According to r²SCAN, an O atom (bonded to 4 In at 2.15 to 2.24 Å) in amorphous mixed oxide of indium, gallium and zinc in the atomic proportions 10:1:1 (sample 3, generated by quenching, no defect introduced) (remark: such values missed their lab check; a learned potential made the glass) has a ¹⁷O quadrupole coupling constant (C_Q) of 2.50 MHz and an electric field gradient asymmetry parameter of 0.61.

According to LAK on r2SCAN geometries, an O atom (bonded to 3 Ga at 1.88 to 1.89 Å) in amorphous In-Ga oxide (In:Ga = 1:2) (defect-free, quenched sample 1) (remark: such values missed their lab check; a learned potential made the glass) has a ¹⁷O quadrupole coupling constant (C_Q) of 6.03 MHz.

According to r²SCAN, an O atom (bonded to 2 Ga and 1 Zn at 1.84 to 1.94 Å) in non-crystalline Ga-Zn oxide of metal composition Ga:Zn = 5:1 (sample 2, generated by quenching, no defect introduced) (remark: such values missed their lab check; a learned potential made the glass) has a ¹⁷O quadrupole coupling constant (C_Q) of 4.12 MHz and an electric field gradient asymmetry parameter of 0.25.

According to HSE06-D3//r2SCAN+rVV10, HCl adsorbed on bare zinc-blende ZnS(110) (molecular adsorption, coverage 0.82 nm⁻²) (remark: the same calculation in r2SCAN+rVV10 missed its lab check) has an adsorbate binding energy E_b (more negative = stronger binding) of -0.60 eV.

According to rev-vdW-DF2, bond cleavage in CH₃OH* yielding CH₂OH* + H* on ε-TaN(101̄1) terminated by N atoms has a r(C···H) of the scissile bond in the transition structure of 1.35 Å, a modulus of the imaginary harmonic frequency of the transition structure on a rigid slab of 842 1/cm, a Q_ads^TS (Bader, net) of -0.32 e and a zero-point vibrational energy correction to the forward reaction barrier of -0.14 eV.

According to ωB97X-D3(BJ), gaseous Ru(EtCp)Me(CO)⁻ (doublet, anion of: carbonyl(ethylcyclopentadienyl)(methyl)ruthenium) has a ZPE of 4.997 eV.

At the r2SCAN ΔSCF level, N on Si's site in diamond cubic Si (Fd-3m) (charge +1, atom: N with 4 Si at 2.02 to 2.03 Å, part of the defect) (remark: such values missed their lab check; one k-point can split like atoms by about 0.3 eV; less sure, as charge may have moved towards the hole) shows a N 1s core-level shift with respect to N_Si in the -1 charge state of 2.16 eV and a core-hole screening contribution to the N 1s binding-energy shift with respect to substitutional N_Si with charge -1 of -0.37 eV.

At the CCSD(T)//PBE0-D3(BJ) level, the gas-phase reaction IrCp(C4H6) → IrCp + butadiene (C4H6: butadiene) (remark: not checked against measurements) shows an enthalpy of bond dissociation at 298 K of 464.7 kJ/mol.

According to RPBE-D3//r2SCAN+rVV10, HCl precursor or reactant on a fluorinated monoclinic ZrO₂(1̄11) surface with 18.0 fluorine atoms per nm² (molecular adsorption, coverage 0.75 nm⁻²) (remark: not checked against measurements; the surface is metastable, as it has a lower form; a bond of the surface opens) has an adsorbate binding energy E_b (more negative = stronger binding) of -0.18 eV.

According to RPBE ΔSCF on r2SCAN+rVV10 geometries, a Sn atom (in C6H18N3Sn; bonded to 3 N, and to Ir of the surface) of reacted Sn(NMe2)4 (split into C6H18N3Sn (on Ir) and C2H6N (on Ir)) on uncovered (111) face of iridium (adsorbate coverage of 0.98 per nm²) (remark: its lab check passed, but had no case like this; its calibration, in a metal, may not carry over; other products may be lower) has a Sn 3d5/2 BE (vs. E_F, one-point calibration to experiment) of 485.69 eV.

At the r²SCAN level, P42/nmc tetragonal ZrO₂, Y on 6.25% of cation sites, compensating O vacancies on 1.56% of O sites (epitaxially strained to the (001) plane of the polar phase at -2% biaxial strain, in its own lowest-energy orientation, single Zr₃₀Y₂O₆₃ SQS) (remark: the same calculation in r2SCAN+rVV10 missed its lab check) shows a relative energy (polar Pca2_1 film = 0) of -6.6 meV per formula unit.

At the HSE06 on r2SCAN geometries level, an O atom (bonded to 1 In and 3 Zn at 1.96 to 2.30 Å) in non-crystalline In-Zn oxide of metal composition In:Zn = 1:3 (sample 3, generated by quenching, no defect introduced) (remark: such values missed their lab check; a learned potential made the glass) shows a ¹⁷O quadrupole coupling constant (C_Q) of 1.66 MHz.